Simulation summary

* tetragonal BaMg₂PtSi (I4mm, #107), neutral V(Mg), 25-atom simulation cell: mBEEF (remark: doubtful: the average over energy may be far from the value at the Fermi level itself, and can even change the other way) D(E) averaged from about 0.4 eV below to about 0.4 eV above EF 0.480 states/eV per atom
* Ir5Co3 (Cmmm), neutral Co-on-Ir antisite (site 1 of 3), 32-atom cell: MS1 D(E) averaged from about 0.4 eV below to about 0.4 eV above EF 1.076 states/eV per atom, spin polarization near the Fermi level 14.35 %, net magnetic moment of the simulation cell (spin only) 22.09 Bohr magnetons, maximum site-projected spin moment 1.859 Bohr magnetons
* Pd5Zn (P-62m), neutral Pd vacancy (next to 10 Pd and 2 Zn), 36-atom cell: HSEsol D(E) averaged from about 0.4 eV below to about 0.4 eV above EF 0.867 states/eV per atom
* orthorhombic Sc₄P₃S (Cmmm, #65): LDA D(E) averaged from about 0.4 eV below to about 0.4 eV above EF 0.254 states/eV per atom
* orthorhombic La₃Cu₄P₄ (Immm, #71), neutral Oᵢ, 33-atom simulation cell: HSE06 D(E) averaged from about 0.4 eV below to about 0.4 eV above EF 0.240 states/eV per atom
* orthorhombic W₂ReO₉ (Cmmm, #65), neutral V(O) (site 4 of 4), 24-atom simulation cell: PBEsol D(E) averaged from about 0.4 eV below to about 0.4 eV above EF 0.378 states/eV per atom
* CaYAgIn (F-43m): HSE06 D(E) averaged from about 0.4 eV below to about 0.4 eV above EF 0.407 states/eV per atom
* tetragonal Ti₂Ir₂Co₂ZnIn (P-4m2, #115), Li(Zn), site fraction 1/4: r2SCAN D(E) averaged from about 0.4 eV below to about 0.4 eV above EF 0.416 states/eV per atom, spin polarization near the Fermi level 22.92 %, net magnetic moment of the simulation cell (spin only) 4.277 Bohr magnetons, maximum site-projected spin moment 1.210 Bohr magnetons
* monoclinic Hf₆ZrN₇ (C2/m, #12), O(N) (site 3 of 4), site fraction 1/21: HSE03 D(E) averaged from about 0.4 eV below to about 0.4 eV above EF 0.277 states/eV per atom
* Th3P4-type La₃Te₄, neutral Arᵢ, 28-atom simulation cell: r²SCAN+SOC D(E) averaged from about 0.4 eV below to about 0.4 eV above EF 0.656 states/eV per atom
* trigonal Ti₂SiMoC₄ (P3m1, #156): HSE06 D(E) averaged from about 0.4 eV below to about 0.4 eV above EF 0.273 states/eV per atom
* rhombohedral YNiCuZn (R3m, #160), neutral Y(Cu), 32-atom simulation cell: HISS D(E) averaged from about 0.4 eV below to about 0.4 eV above EF 0.475 states/eV per atom
* monoclinic Sc₃GeTe₂ (C2/c, #15), Sb(Ge), site fraction 1/6: LDA D(E) averaged from about 0.4 eV below to about 0.4 eV above EF 0.464 states/eV per atom
* rhombohedral Re₃SnS₄Te₄ (R3m, #160), neutral Sn(Te) (next to 2 Re and 1 Sn), 24-atom simulation cell: HSE06 D(E) averaged from about 0.4 eV below to about 0.4 eV above EF 0.305 states/eV per atom
* tetragonal Y₂IrRh₃Ge₄ (P-4m2, #115): HSE12s D(E) averaged from about 0.4 eV below to about 0.4 eV above EF 0.316 states/eV per atom
* hexagonal Rh₂Al₅ (P6₃/mmc, #194), Pt(Rh) (9-fold site), site fraction 1/8: r2SCAN D(E) averaged from about 0.4 eV below to about 0.4 eV above EF 0.211 states/eV per atom
* tetragonal Hf₂CN (I4₁/amd, #141), P(N), site fraction 1/8: r²SCAN+D3(BJ) D(E) averaged from about 0.4 eV below to about 0.4 eV above EF 0.214 states/eV per atom
* Pd5Au2Cu (I4/mmm), neutral Pd-on-Au antisite, 32-atom cell: HSE06 D(E) averaged from about 0.4 eV below to about 0.4 eV above EF 0.636 states/eV per atom
* orthorhombic Au₁₂CuIn₃ (Amm2, #38): HSE06 D(E) averaged from about 0.4 eV below to about 0.4 eV above EF 0.252 states/eV per atom
* BaPdGe2 (R-3m): PBEsol D(E) averaged from about 0.4 eV below to about 0.4 eV above EF 0.349 states/eV per atom
* D022 tantalum trialuminide, In(Al) (site 2 of 2), site fraction 1/27: r2SCAN D(E) averaged from about 0.4 eV below to about 0.4 eV above EF 0.167 states/eV per atom
* orthorhombic MnNiS₄ (Imma, #74), N(S) (next to 2 Mn and 1 Ni), 12.5% N doping: r2SCAN (remark: not the ground state) D(E) averaged from about 0.4 eV below to about 0.4 eV above EF 0.289 states/eV per atom, spin polarization near the Fermi level 10.88 %, net magnetic moment of the simulation cell (spin only) 4.784 Bohr magnetons
* tetragonal KLaFe₂O₆ (P4/mmm, #123), neutral La(K), 40-atom simulation cell: PBEsol D(E) averaged from about 0.4 eV below to about 0.4 eV above EF 0.317 states/eV per atom, spin polarization near the Fermi level -42.66 %, maximum site-projected spin moment 2.606 Bohr magnetons
* tetragonal TaRuRh₂ (P4/mmm, #123), neutral Hᵢ, 32-atom simulation cell: r2SCAN D(E) averaged from about 0.4 eV below to about 0.4 eV above EF 0.670 states/eV per atom